tetragonal Pt₂CuZn (P4/mmm) by MACE-MPA-0 (machine-learned potential) => elastic constant C44 85.75 GPa, ν_H 0.335, polycrystalline longitudinal sound velocity 4.102 km/s, polycrystalline transverse sound velocity 2.045 km/s, Debye temperature (elastic) 281.8 K
rhombohedral Rb₄BeP₂ (R-3m) by DSH => computed VBM–CBM gap 2.29 eV
cubic CoZnSb (F-43m) by LDA => computed VBM–CBM gap 0.00 eV
AlSn3Cu2 (Fmm2) by PBEsol+D3 => density of states N(E) averaged over approximately E_F ± 0.2 eV 0.375 states/eV per atom
tetragonal ZrV₂CuN (P4/mmm) by r²SCAN => E_f -0.62 eV per atom
trigonal Ca₃Bi₂ (calcium bismuthide) (P-3m1) by HSE06 (remark: doubtful: it relaxed to a cell whose proportions differ from the given one's by over 8%; without LO-TO splitting) => top zone-centre optical mode 182 1/cm
L12 FePt₃ (Pm-3m), -0.8% biaxial strain in the (001) plane by WC (remark: not the ground state) => density of states N(E) averaged over approximately E_F ± 0.2 eV 1.159 states/eV per atom, mean Fermi velocity ⟨v_F⟩ 3.024 10⁵ m/s, spin polarization ratio near the Fermi energy -39.24 %, largest on-site spin moment 3.146 Bohr magnetons; vs experiment: unstrained FePt3 (Cu3Au type, Pm-3m): ordered moment 3.3 μB (for Fe, atomically ordered, neutron diffraction)
rhombohedral H₄PbNCl₃ (R3) by r²SCAN => computed VBM–CBM gap 3.10 eV
rhombohedral LaFClI (R3m), +0.75% biaxial strain in the (0001) plane by TPSSh => computed VBM–CBM gap 4.03 eV
rhombohedral La₂PtAl₃ (R-3m), at 2 GPa by optB88-vdW => average volume per atom 21.2 Å3/atom
orthorhombic Al₄CO₄ (aluminum tetraoxycarbide) (Cmc2₁), +2.25% uniaxial strain along [001], other dimensions held by r²SCAN => strain-induced change in total energy 4.251 meV atom⁻¹, uniaxial stress (tension positive) 4.884 GPa
monoclinic Ti₃Se₂S₄ (C2/m) by r2SCAN+D3(BJ) => E_f -1.49 eV per atom
hexagonal MnAl₅ (P-62m) by SCAN => E_f -0.09 eV per atom
SrAg2Te2 (P-3m1) by PET-OMAD-S (machine-learned potential) => average volume per atom 28.1 Å3/atom
2H-AuAlO₂ (P6₃/mmc) by LAK => E_f -2.14 eV per atom
Sc2SnC (R-3m) by r²SCAN => density 5.011 g/cm^3, average nearest-neighbour interatomic distance 2.512 Å, cell parameter a 3.376 Å, lattice constant c 22.22 Å, mean distance d_avg of the 6 nearest atoms from the C site 2.294 Å
rhombohedral BaSb₂Te₄ (R-3m) by LDA => elastic constant C33 73.24 GPa, elastic constant C44 44.64 GPa, ν_H 0.275
WC-type zirconium monosulfide, -2% biaxial strain in the (10-10) plane by GFN1-xTB (tight binding) => computed VBM–CBM gap 0.00 eV; vs experiment: unstrained ZrS (NaCl type, Fm-3m): band gap 0 eV (a metal, no gap)
RbBiSe2 (R-3m) by TASK => conduction-band effective mass 0.25 m0
monoclinic CdSbO₂F (P2₁/m) by r2SCAN+rVV10 => lowest q = 0 optical phonon frequency ν_opt (minus sign if imaginary) 37.24 1/cm
beta-platinum dioxide (Pnnm), -4.5% uniaxial strain along [001], other dimensions held by SG4 => strain-induced change in total energy 33.19 meV atom⁻¹, uniaxial stress (tension positive) -21.93 GPa
orthorhombic Eu₂AgMg (Amm2) by PBEsol => polycrystalline longitudinal sound velocity 2.593 km/s, polycrystalline transverse sound velocity 1.377 km/s, Debye temperature (elastic) 149.5 K
orthorhombic Sc₄Bi₂AsTe (Cmmm) by PET-MAD-S 1.6 (machine-learned potential) => bulk modulus 64 GPa
rhombohedral CdTl₄Sb₄Te (R3m), on the lattice of CdTl4Sb4Se by r²SCAN => average nearest-neighbour interatomic distance 2.839 Å, mean distance d_avg of the 4 nearest atoms from the Te site 2.872 Å